Calculated properties

Substitutional Os on the Ga site (Os_Ga) in gallium phosphide (charge 0, spin 1/2, about C3v symmetry, nucleus: P with 4 Ga at 2.36 Å, 5.88 Å from the atom with the most spin, mean of 3 alike) was studied in PBEsol on HSE06 geometries (remark: the isotropic part lacks core polarization; in a test radical the isotropic part was over 25% off the all-electron value), where its isotropic ³¹P hyperfine coupling a equals 54.5 MHz and its axial ³¹P hyperfine coupling b (A∥ = a + 2b) equals 3.86 MHz.

A P–Mg defect pair (P_In–Mg_In) in indium phosphide (charge 0, spin 1/2, about C1 symmetry, nucleus: P with 1 P at 2.27 Å and 3 In at 2.61 to 2.68 Å, 4.0 Å from the atom with the most spin) was studied in r²SCAN on HSE06 geometries (remark: the isotropic part lacks core polarization), where its isotropic ³¹P hyperfine coupling a equals 97.2 MHz and its axial ³¹P hyperfine coupling b (A∥ = a + 2b) equals 16.8 MHz.